{"formula": "LiFe2IO6", "sg": "R3", "xc": "HSE06 hybrid DFT", "volume [Å³ per atom]": 11.5}